{"compound": "amorphous Ga-Zn oxide (Ga:Zn = 1:1)", "system": "O atom (bonded to 1 Ga and 2 Zn; 1.93 Å from the defect) at interstitial H (charge -1; as a hydroxyl; nearest metals Ga at 2.3 Å, Zn at 2.5 Å, Zn at 2.8 Å, Zn at 2.9 Å and Zn at 3.0 Å)", "method": "r²SCAN", "remark": "not checked against measurements; a learned potential made the glass; metals trap two of the electrons, and in HSE06 such forms are almost never as stable as charge +1; includes a lasting rearrangement of the glass; without the cell's charged background, about 0.2 eV higher per unit of positive charge; with the core hole its sign may differ", "initial-state O 1s core-level binding energy shift relative to the O average in the defect-free film [eV]": -0.03, "defect-induced initial-state shift in the O 1s binding energy of the same atom [eV]": 0.30}
{"compound": "zincblende boron monoarsenide", "system": "N_{i} diffusion, path: the lowest for long-range travel, charge -1", "method": "r²SCAN", "remark": "a rival form or path lies close; not checked against measurements", "lowest principal value of the elastic dipole difference, saddle point minus orientation-averaged ground state (positive = expansive) [eV]": -9.4, "ΔP2 (ΔP1 ≤ ΔP2 ≤ ΔP3), principal values of the saddle-point elastic dipole minus the orientation-averaged ground-state dipole, positive = expansive [eV]": -0.2, "largest eigenvalue of ΔPij = Pij(saddle) − ⟨Pij(ground state)⟩ averaged over orientations (positive for lattice expansion) [eV]": 12.0}
{"compound": "wurtzite ZnO(10-10) with 17.9 H/nm² adsorbed on the bare surface", "system": "cell area 1.34 nm²", "method": "r2SCAN+rVV10", "remark": "a rebuilt layer, which a real surface needn't reach; from a provisional projection", "initial-state average ICOHP of the back bonds to Zn left unbroken, for surface O that gains 1 added H neighbours [eV]": -2.47, "mean ICOHP of the intact O–Zn back bonds after modification, for surface O bonded to 1 added H [eV]": -1.95}
{"compound": "Σ13(431) symmetric tilt grain boundary with a [-111] tilt axis in bcc Fe", "method": "GGA-PBEsol", "remark": "not checked against measurements; the boundary has opposed moments; the cleaved cell has opposed moments", "interfacial work of separation [J m-2]": 4.73}
{"compound": "amorphous SiO2 surface with an OH density of 4.1 nm⁻²", "system": "SiHCl3 adsorbed, A = 1.45 nm², P = 10 Pa", "method": "transition-state theory on rev-vdW-DF2//r2SCAN+rVV10", "remark": "not checked against measurements; one patch of a glass that a learned potential made; the slab has a lower form", "log10 of the equilibrium site occupancy (fraction of sites) by the intact molecule at 250 °C, neglecting reactions": -7.2}
{"compound": "NH2/H-terminated Si(100)-(2×1) (one of each per dimer, all NH2 on the same side of the dimer row)", "system": "band of the bend of NH bonded to two Si (mixed with the wag of NH2 bonded to Si; the lower in wavenumber of 2 such; one mode per cell) at the reacting site after the step N-H* + SiMe3(NMe2) → N-SiMe3* + HNMe2, simulation cell of 1.2 nm²", "method": "rev-vdW-DF2", "remark": "not checked against measurements; the product may have lower forms", "infrared intensity I⊥ (per cell, field perpendicular to the surface plane) [km/mol]": 6.8}
{"compound": "amorphous InGaZnO4 (cooled at 270 K/ps)", "system": "In atom (bonded to 6 O; 2.77 Å from the defect) at interstitial H (charge +1; as a hydroxyl; nearest metals Ga at 2.3 Å, Ga at 2.7 Å, Zn at 2.7 Å, In at 2.8 Å and Zn at 3.0 Å)", "method": "HSE06 on r2SCAN geometries", "remark": "such values missed their lab check, which had only other elements; a learned potential made the glass", "¹¹⁵In NMR quadrupolar coupling parameter C_Q [MHz]": -214}
{"compound": "the first transition state in the aqueous cleavage of the Al-O bond of Al(OH)2(H2O)-OSi(OH)3 (a cluster model of a silicate of Al) by H3PO4", "system": "3 further explicit waters, etchant at 1 mol/L, a path on which the metal first binds the new group; at this point: Al-O forms", "method": "ωB97M-V/SMD//B3LYP-D4", "Wiberg bond index of the Al–O bond to the leaving group": 0.59, "net atomic charge of the aluminum centre from intrinsic atomic orbitals [e]": 1.56, "IAO atomic charge on the departing O atom [e]": -1.07, "Wiberg bond index of the forming Al–O bond": 0.11}
{"compound": "amorphous HfO2 at zero adsorbate coverage", "system": "etch step CH2F2(g) → CH2F (on 1 Hf and 1 O) + F (on 1 Hf) (CH2F2 breaking its C-F bond), cell area 1.19 nm²", "method": "r2SCAN+rVV10", "remark": "one patch of a glass that a learned potential made", "zero-point vibrational energy correction to the barrier from the adsorbed state [eV]": -0.03, "ΔZPE of the transition state relative to the separated reactants [eV]": 0.01, "ZPE correction to E_ads before reaction [eV]": 0.04, "ΔZPE of reaction (separated reactants → product) [eV]": 0.04}
{"compound": "4H-carborundum", "system": "S-for-Si substitution (S_{Si}), 4H polytype, charge -2, on the Si site with 4 C at 1.88 to 1.89 Å, atom: C with 3 Si at 1.84 to 1.91 Å and 1 S at 1.86 Å, 1.9 Å from the defect", "method": "HSE06 ΔSCF on r2SCAN geometries", "remark": "such values missed their lab check", "carbon 1s core-electron binding energy minus its value at the same site in the defect-free lattice [eV]": -0.44, "C 1s BE shift referenced to the mean over C sites in the pristine host [eV]": -0.47}
{"compound": "SiGe (F-43m) with N on 0.926% of the Si sites (2.2×10²⁰ cm⁻³)", "system": "ordered alloy, periodic array of neutral dopants, at the undoped r2SCAN lattice, no spin-orbit coupling", "method": "LAK on r2SCAN geometries", "remark": "not checked against measurements; one dopant per cell can't show mixed charge states", "host-band free-carrier density normalised to the dopant density": 0.00}
{"compound": "the reaction CHOH* → HCO* + H* on Al/Rh-terminated RhAl(110)", "method": "RPBE//rev-vdW-DF2", "reaction barrier measured from the adsorbed reactant [eV]": 0.39}